Computed values

HSE06 hybrid DFT run on Zr3AuAl3Si2 [P-62m] finished: lowest optical-branch frequency at the BZ center (negative for an imaginary mode) = 62.54 1/cm
OFR2 run on Hf2Au3Rh [P4mm] finished: calculated band gap = 0.00 eV
MS-B86bl run on CaPbZr2O6 [Imm2] finished: harmonic average of the effective mass of holes over crystal directions = 1.884 m_e
N12 run on Cs2SnCl5I [I4mm] finished: lowest optical-branch frequency at the BZ center (negative for an imaginary mode) = -46.71 1/cm, mean high-frequency relative permittivity = 2.824, long-wavelength index of refraction (isotropic average) = 1.680